CaF2-type FeSi2 (110) (t_film = 3.8 Å) was studied in r2SCAN, where its specific surface energy equals 1.58 J/m². Within r2SCAN, tetragonal RuRhCo (100) (space group #107) (t_film = 9.2 Å) (remark: doubtful: it includes the strain energy of another functional's geometry) is found to have a specific surface energy of 2.54 J/m². Within rev-vdW-DF2, orthorhombic PdZn5 (110) (space group #38) (t_film = 3.5 Å) (remark: doubtful: it includes the strain energy of another functional's geometry) is found to have a specific surface energy of 1.02 J/m². Within optB86b-vdW, the (001) surface of MnAu2Sn6 (space group Immm) (14.3 Å film) (remark: doubtful: it includes the strain energy of another functional's geometry) is found to have a specific surface energy of 0.61 J/m². Within r2SCAN, hexagonal CaCuSn (10-10) (space group #189) (t_film = 12.7 Å) is found to have a specific surface energy of 0.96 J/m². Within PBEsol, the (110) surface of RuRh2Ga3 (space group P4/mmm) (8.5 Å film) is found to have a specific surface energy of 1.80 J/m². monoclinic AuSnAs (100) (space group #5) (t_film = 16.7 Å) was studied in HISS (remark: doubtful: it includes the strain energy of another functional's geometry), where its specific surface energy equals 0.61 J/m². The (110) surface of VCrFeSi (space group F-43m) (8.0 Å film) was studied in rMS-RPBEl (remark: doubtful: it includes the strain energy of another functional's geometry), where its specific surface energy equals 2.45 J/m².